First-principles data

Formula  Space group  System  Theory  Remark  Result
C4H4N2O3  P-1, no. 2  at 1.5 GPa  DD-r2SCANH  -  calculated bandgap energy 5.10 eV
Mo2Ru7Co3  Pm, no. 6  +2.25% shear, axes [100] and [010]  SevenNet-0 (machine-learned potential)  -  total energy per atom referenced to zero strain 0.251 meV/atom; τ 0.474 GPa
YFeSn  P4/nmm, no. 129  lattice fixed to that of YFeGe  r²SCAN  -  calculated bandgap energy 0.00 eV
SiBr3  R-3  -  mTASK  -  orientationally averaged effective hole mass (harmonic average) 2.965 m_0
Ge5Si8C  R3m  -  GGA-PBEsol  -  DOS within ~0.4 eV of E_F 0.090 states/eV per atom
Li2UO3  C2/m, no. 12  -  GGA-PBEsol  -  volume 11.4 Å³/atom
V2CSb  P63/mmc, no. 194  lattice fixed to that of Ti2CSb  PET-OMat-S (machine-learned potential)  -  incompressibility 67 GPa
Eu2O2Se  P-3m1, no. 164  +4.5% strain along [11-20], no Poisson relaxation  GGA-PBEsol  -  average nearest-neighbour interatomic distance 2.453 Å; minimum first-shell coordination distance d_min of Se 3.027 Å; longest center-to-vertex distance in the Se coordination polyhedron 3.085 Å
SrCaY4O8  Amm2, no. 38  ε_biax = -2.4% in the (001) plane  mTASK  -  calculated bandgap energy 4.88 eV
MnV4Co2Pd  I4/mmm, no. 139  lattice fixed to that of MnFe4Co2Pd  GGA-PBEsol  -  magnetization M 0.56 μB per atom
Pb2Cd4Se3Te3  Cm, no. 8  -  GW (G0W0 from r2SCAN)  -  calculated bandgap energy 1.55 eV
GaIn3P3As  Pm, no. 6  -  PBEsol+D3  -  calculated direct band gap 0.257 eV
Mg2CrN3  C2/c, no. 15  -  HSE  -  largest local magnetic moment (spin contribution) 1.030 μ_B
Mn2AlGaGe2  Imma, no. 74  FM  GGA-PBEsol  -  unit-cell edge length a 5.467 Å; b lattice parameter 5.480 Å; c-axis lattice parameter 11.53 Å; mass per unit volume 6.767 g/cm³; average nearest-neighbour interatomic distance 2.499 Å
SrRh2SiGe  Cm  -  HISS  -  calculated bandgap energy 0.00 eV
Pb3HgSSe3  Cm, no. 8  -  rSCAN  doubtful: it includes the strain energy of another functional's geometry  E_form -0.53 eV per atom